Compound, Space group, Theory, Average DOS within approximately ±0.2 eV of the Fermi level [states/eV per atom]
PdNi3S4, #215, r2SCAN, 1.002